At the RPBE//rev-vdW-DF2 level, CO2* scission to CO* + O* on Al-terminated RuAl (100) precovered by 11.2 CO nm⁻² (1.07 nm² cell) (remark: the layer rearranges into a higher form than its reference, and a lower one may exist; it binds differently on the clean surface) shows an energy of the transition state less that on the clean surface, both relative to the gas of 2.44 eV.

At the optB88-vdW//rev-vdW-DF2 level, the reaction Ru(cymene)(tmm)* + O* → Ru(cyclo[C(CH(CH3)2)CHCHC(CH2)CHCH])(tmm)* + OH* on Ru(0001) precovered with 5.0 O per nm² (1.59 nm² cell, cymene: p-cymene, tmm: trimethylenemethane) (remark: the same calculation in rev-vdW-DF2 missed its lab check on clean surfaces' barriers; the clean surface's cell may differ in width) shows an energy of the transition state less that on the clean surface, both relative to the gas of 0.54 eV.